{"compound": "hexagonal Nb4TaCN4", "space_group": "P-6m2", "method": "PET-OMat-S (machine-learned potential)", "remark": "without LO-TO splitting", "highest-frequency Γ mode without LO–TO splitting [cm⁻¹]": 672}
{"compound": "orthorhombic Cd5Hg2S6Se", "space_group": "Imm2", "system": "uniaxial strain ∥ [100]: +2%", "method": "Stillinger-Weber (force field)", "average volume per atom [Å^3/atom]": 25.6}
{"compound": "YAlI4", "space_group": "C2/m", "method": "TPSS", "remark": "doubtful: it includes the strain energy of another functional's geometry", "formation energy [eV per atom]": -1.02}
{"compound": "triclinic Ra3Sr3Se2O4", "space_group": "P-1", "method": "mBEEF", "effective mass of electrons [m_e]": 0.38}
{"compound": "CSi5", "space_group": "P3m1", "method": "r2SCAN", "ρ [g cm⁻³]": 2.516, "average nearest-neighbour interatomic distance [angstrom]": 2.130, "lattice parameter a [angstrom]": 3.598, "c [angstrom]": 8.976, "average distance from the C site to its 4 nearest neighbors [angstrom]": 2.092}
{"compound": "orthorhombic ZrRhPdAg", "space_group": "Pmmm", "method": "r2SCAN", "frequency of the lowest Γ-point optical mode (negative values denote imaginary frequencies) [cm⁻¹]": 122.1}
{"compound": "Nb4B2SnTe", "space_group": "P-6m2", "system": "-2.4% uniaxial strain along [11-20]", "method": "r2SCAN", "avg. transverse strain ε_T [%]": 0.661}
{"compound": "monoclinic BaSr2Pb3S6", "space_group": "C2/m", "system": "at the lattice parameters of BaCa2Pb3S6", "method": "PBEsol", "remark": "without LO-TO splitting", "highest-frequency Γ mode without LO–TO splitting [cm⁻¹]": 255}